Calculated properties

ωB97X-D3(BJ) run on gaseous YCl3(thf)⁺, doublet, cation of: trichloro(tetrahydrofuran)yttrium finished: max. Hirshfeld spin on any one Cl atom = 0.50, Hirshfeld spin population on the tetrahydrofuran ligand = 0.00